SiH$_{2}$Cl$_{2}$* → SiH$_{2}$Cl* + Cl* on Ta-precovered, Si-terminated TaSi$_{2}$(10-12) (17.7 Ta/nm²), 1.53 nm² cell
functional: harmonic transition-state theory on RPBE//rev-vdW-DF2
remark: the layer has a lower arrangement that the search missed; the surface itself rearranges; further bonds break past the saddle
log10 of the reaction probability per incident gas molecule at 300 °C: 0.0

Pt [Fm-3m], interstitial P, under 1 bar each of PH3 and H2, if no compound forms
functional: r2SCAN+rVV10 on rescaled r2SCAN geometries
remark: not checked against measurements; run without spin, though r2SCAN would give the crystal moments; beyond the dilute limit, so only a formal value
base-10 logarithm of the solid solubility of phosphorus at 800 °C in atoms per matrix atom: -1.4

Si$_{2}$N$_{2}$O (amorphous), reaction Si-N + CH3OH → Si-OCH3 + H-N of one molecule with one Si-N bond, at one 1.72 Å bond picked for a low transition state, with the attacked Si bonded to 1 O and 3 N, and the leaving N to 3 Si at angles of 87° and 122° to the bond
functional: rev-vdW-DF2 on r2SCAN+rVV10 geometries
remark: not checked against measurements; a learned potential made the glass
ΔE(free molecule + empty glass → pre-reaction complex): -0.03 eV

4H-SiC(0001), with one H on each top Si atom, after replacing 6.1 H per nm² by I, 0.98 nm² cell
functional: r2SCAN+rVV10
remark: on the hexagonally stacked one of this polytype's two terraces; this method missed its lab check on level shifts
highest occupied state of the slab's upper half relative to the vacuum level: -5.29 eV
E$_{LUMO}$ − E$_{vac}$ for the upper half of the slab: -3.64 eV

Ti(C$_{6}$H$_{6}$)$_{2}$ on Si-terminated C54 TiSi$_{2}$(111) with 5.5 preadsorbed I atoms per nm², 1.82 nm² cell
functional: r2SCAN+rVV10//rev-vdW-DF2
remark: the same calculation in rev-vdW-DF2 missed its lab check on clean surfaces; it binds differently on the clean surface
ΔE$_{ads}$ relative to the clean surface (positive = weaker adsorption): -0.34 eV

single-layer ZrS$_{2}$ stacked on polar single-layer CuInP$_{2}$Se$_{6}$, √3×√3 on 1×1 cells, rotated by 30°, the polar layer strained to fit, the polar layer's dipole towards ZrS2, which lies on its side with the Cu
functional: optB86b-vdW
remark: not checked against measurements; rough, as the gap is nearly or fully closed
ΔE$_{v}$ (ZrS$_{2}$ edge minus polar-layer edge): -0.998 eV
valence band edge E$_{v}$ of ZrS$_{2}$ referenced to the vacuum level beneath the polar layer: -6.698 eV
CB offset of ZrS$_{2}$ measured from the polar layer's CB edge: -0.898 eV
conduction band minimum of ZrS$_{2}$ relative to the vacuum level below the polar layer: -5.575 eV

O diffusion along the Σ3 (112)[1-10] symmetric tilt grain boundary in fcc Ir
functional: RPBE
remark: the same calculation in r2SCAN missed its lab check
relative energy of substitutional O, referenced to the most stable O state there: 0.01 eV
relative energy of interstitial O, referenced to the most stable O state there: 0.00 eV

IrO$_{2}$ [P4$_{2}$/mnm], substitutional iron impurity at the iridium site ($\mathrm{Fe_{Ir}}$)
functional: optB86b-vdW on r2SCAN geometries
remark: not checked against measurements
dissolution energy of Fe with elemental bulk Fe and Ir as reference states: -1.10 eV

layered hexagonal (held flat) ZnO with Li on 8.33% of the cation sites and Sc on 8.33% of the cation sites, stress-free, one quasi-random Zn40Li4Sc4O48 cell
functional: HSE06 on r2SCAN+rVV10 geometries
remark: this method missed its lab check
calculated band gap E$_{g}$ (counting any defect levels): 2.73 eV

Mg-Hf co-doped h-BN-like GaN (16.7% Mg, 16.7% Hf of cation sites), constrained to be planar, clamped to the wurtzite phase's (0001) plane at -2% biaxial strain, one quasi-random Ga32Mg8Hf8N48 cell
functional: r2SCAN+rVV10
average effective coordination number of N: 3.2
average bond length of N: 1.874 Å

α-cristobalite SiO$_{2}$(101) surface with 4.9 single silanol groups per nm², band of the Si-O stretch of OH bonded to Hf and Si (one mode per cell) at the reacting site after the step O-HfBr3* + NH3 → O-HfBr2(NH2)* + HBr (earlier: HfBr4 binds at O-H and loses Br as HBr), 1.6 nm² cell
functional: HSE06-D3(BJ)
remark: the product may have lower forms
average bond length for the stretching mode: 1.669 Å

surface decomposition of N(CH$_{3}$)$_{2}$* to CH$_{3}$NCH$_{2}$* + H* on the Al termination of NiAl(100)
functional: rev-vdW-DF2
remark: the barrier may be too low, as DFT didn't follow the whole path
carbon-hydrogen distance in the activated complex (bond being broken): 1.85 Å
absolute value of the transition-state imaginary frequency, frozen slab: 289 cm-1
net atomic Bader charges summed over the adsorbate in the transition state: -0.94 e
ΔZPE‡ (forward): -0.15 eV